Computed values

According to HSE06, the point defect Ge_Mn in quadruple perovskite YMn3Al4O12 (1 in 6) (remark: not the ground state; doubtful) has a theoretical largest Eg near the Fermi energy of 1.813 eV.

At the HSE06 level, the point defect Va_Se^{0} (site 3 of 3) in a sheet of ordered ZrSe1.5Te0.5 (24-atom cell) shows a theoretical largest Eg near the Fermi energy of 1.309 eV and a theoretical gap between the highest occupied and lowest unoccupied levels of 0.161 eV.

According to HSE12s, the (010) surface of Cs6AlSb3 [P21/m] (6.4 Å film) has an E_vac − E_CBM of 1.37 eV.

At the LDA level, a sheet of ordered Hf0.25Zr0.75S2 [R-3m, No. 166] (2 layers) shows a cleaving energy of 0.27 J m-2.

According to HSE06, BaSrSnTe3 [C2, No. 5] has a cell volume per atom of 38.6 Å3/atom.

According to HSEsol, the (10-10) facet of Y2ZrIr3 [P63/mmc, No. 194] (14.6 Å film) (remark: doubtful: it includes the strain energy of another functional's geometry) has a surface energy per unit area of 2.04 J m-2.

According to PBEsol, the (10-10) facet of Sc2Zr3N4 [P-3m1, No. 164] (11.1 Å film) has a density of states within about 0.2 eV of the Fermi energy of 0.553 states/eV per atom.

At the PET-MAD-S 1.6 (machine-learned potential) level, the point defect H_i^{0} in Zr6VSb2 [P31m, No. 157] (27-atom cell, from the pure elements) shows a ΔEf of -0.67 eV.

At the PBEsol level, Sr2OTe [Cmcm] shows a heat of formation of -2.20 eV atom⁻¹.

According to rVV10, the point defect Cl_S (site 3 of 7) in TaW3S7Te [P3m1, No. 156] (1 in 28) has a density of states within about 0.4 eV of the Fermi energy of 0.318 states/eV per atom.

According to HSE06, HfLi2Au2Hg [Cm] has a heat of formation of -0.32 eV atom⁻¹.

According to vdW-DF2, the point defect Bi_S (site 2 of 2) in Ga3Se2S [P3m1, No. 156] (1 in 6) (remark: doubtful) has a net magnetic moment of the simulation cell (spin only) of 0.244 μB and a maximum atom-resolved spin moment of 0.036 μB.

According to PBEsol, Ba3Au8Sn3 [P-1, No. 2] has a density of states within about 0.4 eV of the Fermi energy of 0.410 states/eV per atom.

At the r²SCAN+D4 level, the point defect Va_N^{0} (site 4 of 4) in InAl2N3 [R3, No. 146] (24-atom cell, from the pure elements) shows a ΔEf of 6.35 eV.

At the TM level, the (001) facet of InGaAl2O6 [C2/c, No. 15] (7.8 Å film) shows an E_vac − E_CBM of 5.16 eV.

At the r2SCAN level, the (100) facet of Ti2MoAl3 [Cmmm, No. 65] (8.1 Å film) shows a nearest-neighbor distance averaged over all atoms of 2.648 Å, a film thickness t from the outermost nuclear positions of 6.166 Å and a separation of the closest pair of atoms of 2.570 Å.

At the r2SCAN level, the (110) facet of ZrRuSb [F-43m, No. 216] (6.6 Å film) shows a nearest-neighbor distance averaged over all atoms of 2.611 Å, a film thickness t from the outermost nuclear positions of 4.552 Å and a separation of the closest pair of atoms of 2.566 Å.

According to LAK, the point defect B_C in TiTaCN [R3m, No. 160] (1 in 7) (remark: doubtful: it includes the strain energy of another functional's geometry) has a substitutional energy of 0.51 eV.

At the PBEsol level, the point defect Br_Te in CdHg2Se2Te [Cm, No. 8] (1 in 6) (remark: doubtful: it includes the strain energy of another functional's geometry) shows a substitutional energy of -0.37 eV.

According to HSE06, BaScAuS3 [P21/m, No. 11] has a cell volume per atom of 23.1 Å3/atom.

According to r²SCAN+SOC, the (101) facet of BaScAs [P4/nmm, No. 129] (11.9 Å film) has a density of states within about 0.2 eV of the Fermi energy of 1.032 states/eV per atom.

According to r2SCAN, the point defect Ag_Au (14-fold site) in Au8Cu4Bi [C2/m, No. 12] (1 in 16) has a density of states within about 0.4 eV of the Fermi energy of 0.337 states/eV per atom.

According to r2SCAN, the (11-20) surface of CuAl3 [R-3m] (5.6 Å film) (remark: doubtful: the k-mesh, or the interpolation on it, may be too coarse) has a density of states within about 0.2 eV of the Fermi energy of 0.312 states/eV per atom.

At the EAM (force field) level, FePt3Cu2 [Cmmm, No. 65] shows a bulk modulus K of 200 GPa.

At the HSE06 level, the (110) facet of RuPt3 [P4/mmm, No. 123] (5.8 Å film) shows an electron work function of 5.48 eV.

According to PBEsol, the (11-20) facet of Ir3Co4 [R3m, No. 160] (3.9 Å film) has a nearest-neighbor distance averaged over all atoms of 2.377 Å, a film thickness t from the outermost nuclear positions of 2.502 Å and a separation of the closest pair of atoms of 2.206 Å.

According to AM05, the point defect Va_N^{0} (next to 4 Ge) in HfGe5N8 [R-3m, No. 166] (28-atom cell, from the pure elements) (remark: doubtful: it includes the strain energy of another functional's geometry) has a ΔEf of 2.75 eV.

According to PBEsol, Ca2ZnGa4Al3 [C222, No. 21] has a density of states within about 0.4 eV of the Fermi energy of 0.231 states/eV per atom.

According to r2SCAN, the point defect P_As (next to 3 Al and 1 In) in In2Al2AsSb3 [Cm, No. 8] (1 in 6) has a substitutional energy of 0.18 eV.

According to HSE06, the point defect Br_Mn^{0} in RbMnCl2Br [I4/mcm, No. 140] (40-atom cell) (remark: doubtful) has a theoretical gap between the highest occupied and lowest unoccupied levels of 0.388 eV.

According to HISS, the (11-20) surface of VMoMnFeAl [R3m] (6.1 Å film) has a density of states within about 0.2 eV of the Fermi energy of 0.411 states/eV per atom.

According to HSE06, NiCO5 [P1, No. 1] (remark: doubtful: the run may have ended in a false, metastable or unconverged electronic or spin state) has an electron effective mass m* of 5.36 mₑ.